{"compound": "Ir1 Y3", "space_group": "Pnma, No. 62", "method": "DFT (LDA)", "density of states within about 0.4 eV of the Fermi level [states/eV per atom]": 1.049}
{"compound": "SrWF5", "space_group": "C2/c", "method": "DFT-PBEsol", "density of states within about 0.4 eV of the Fermi level [states/eV per atom]": 0.783}
{"compound": "Mo1 Pd1 W2", "space_group": "P4/nmm, No. 129", "method": "hybrid DFT (HSE06)", "remark": "doubtful: the average over energy may be far from the value at the Fermi level itself, and can even change the other way", "density of states within about 0.4 eV of the Fermi level [states/eV per atom]": 0.578}
{"compound": "Ge6 Hf1 N6 Sc17", "space_group": "Amm2, No. 38", "method": "BEEF-vdW", "density of states within about 0.4 eV of the Fermi level [states/eV per atom]": 0.674}
{"compound": "Ba1 K2 O9 Ta3", "space_group": "P3̄m1, No. 164", "method": "DFT (LDA)", "density of states within about 0.4 eV of the Fermi level [states/eV per atom]": 0.142}
{"compound": "Hf4 Mn1", "space_group": "I4/m, No. 87", "system": "neutral Hf on the Mn site, 25-atom supercell", "method": "DFT (r2SCAN)", "density of states within about 0.4 eV of the Fermi level [states/eV per atom]": 0.926}
{"compound": "Hf4 N7 Ti3", "space_group": "R3m, No. 160", "method": "TASK", "density of states within about 0.4 eV of the Fermi level [states/eV per atom]": 0.337}
{"compound": "NbIr", "space_group": "Pmma", "system": "(001) surface, 9.6 Å film", "method": "hybrid DFT (HSE06)", "density of states within about 0.4 eV of the Fermi level [states/eV per atom]": 0.730}
{"compound": "Ga2 Ge1 Sr2", "space_group": "C2/m, No. 12", "system": "neutral native Sr interstitial, 30-atom supercell", "method": "hybrid DFT (HSE06)", "density of states within about 0.4 eV of the Fermi level [states/eV per atom]": 0.283}
{"compound": "Ag1 Al1", "space_group": "P3m1, No. 156", "method": "DFT (r2SCAN)", "density of states within about 0.4 eV of the Fermi level [states/eV per atom]": 0.273}
{"compound": "Hf1 Ni4 Pt1", "space_group": "F4̄3m, No. 216", "method": "hybrid DFT (HSE06)", "density of states within about 0.4 eV of the Fermi level [states/eV per atom]": 0.569}
{"compound": "Cr1 Ga3 Rh4", "space_group": "R3̄m, No. 166", "system": "neutral Ga-site vacancy (14-fold site), 32-atom supercell", "method": "r²SCAN+rVV10", "density of states within about 0.4 eV of the Fermi level [states/eV per atom]": 0.452, "spin polarisation near the Fermi level [%]": 54.72, "net spin moment of the cell [μB]": 12.05, "largest spin moment on one atom [μB]": 2.945}
{"compound": "MgPb2Sn2S5", "space_group": "R3m", "system": "As substituting for S (site 3 of 5), 1 in 15", "method": "DFT-PBEsol", "density of states within about 0.4 eV of the Fermi level [states/eV per atom]": 0.219}
{"compound": "La1 Sc1 Sn6", "space_group": "P4/mmm, No. 123", "system": "neutral Sc on the Sn site (next to 4 Sc and 8 Sn), 32-atom supercell", "method": "hybrid DFT (HSE06)", "density of states within about 0.4 eV of the Fermi level [states/eV per atom]": 0.472}
{"compound": "Ba4GaO", "space_group": "Pmn21", "system": "neutral Ba vacancy (13-fold site), 24-atom cell", "method": "r²SCAN+D3(BJ)", "remark": "doubtful: a label or description may not fit the structure that was computed", "density of states within about 0.4 eV of the Fermi level [states/eV per atom]": 0.904}
{"compound": "Hf2 Ru1 Si2", "space_group": "P4/mbm, No. 127", "method": "LAK", "density of states within about 0.4 eV of the Fermi level [states/eV per atom]": 0.365}